r2SCAN+rVV10 predicts that Li2ReCl6 (P-31m) (remark: not the ground state; doubtful) has a harmonic mean of the directional hole effective masses of 3.270 mₑ.

r²SCAN gives hexagonal Zr$_{12}$ScAl$_5$N$_6$ (No. 189) a cell volume per atom of 16.7 A^3/atom.

optB88-vdW gives FeIn4 (Im-3m) a spin polarization near E$_F$ of 59.91 % and a maximum site-projected spin moment of 1.971 Bohr magnetons.

HSE06 gives triclinic AgCd$_2$AlSe$_4$ (No. 1) (P1 ordering, 50% unlike pairs) a cell volume per atom of 26.9 A^3/atom.

PBEsol predicts that monoclinic Bi$_5$SnS$_5$ (No. 12) has a DOS within ~0.4 eV of E$_F$ of 0.382 states/eV per atom.

rev-vdW-DF2 predicts that hexagonal ScAgSi (No. 189) has a DOS within ~0.2 eV of E$_F$ of 0.202 states/eV per atom.

PET-OMAD-S (machine-learned potential) gives Ga5NP2As2 (R3m) (remark: without LO-TO splitting) an ω$_{max}$(Γ) of 572 cm-1.

PBEsol+SOC gives Sr2Au4AgSn3 (P-4m2) a DOS within ~0.2 eV of E$_F$ of 0.363 states/eV per atom.

PET-OMAD-S (machine-learned potential) gives monoclinic Si$_7$C$_3$ (No. 8) a G$_{VRH}$ of 72.00 GPa, an isotropic Young's modulus in the Voigt–Reuss–Hill (VRH) scheme of 182.8 GPa, an isotropic Poisson ratio (VRH) of 0.269, an empirical Vickers hardness estimate of 10.87 GPa, an aggregate compressional wave velocity V$_P$ of 9.010 km s⁻¹ and a polycrystalline shear wave velocity of 5.062 km s⁻¹.

PBEsol predicts that orthorhombic CsNaBi$_2$Ti$_4$O$_{12}$ (No. 38) (-0.5% biaxial strain parallel to (001)) (remark: doubtful) has an electron effective mass of 0.53 mₑ.

HSE06 predicts that trigonal Nb$_2$Re$_7$ (No. 164) (remark: doubtful: it includes the strain energy of another functional's geometry) has a ΔH$_f$ of -0.03 eV atom⁻¹.

SevenNet-l3i5 (machine-learned potential) predicts that tetragonal Ba$_3$ScAlO$_6$ (No. 107) has an E − E(Cmcm ordering) of 43.04 meV/atom.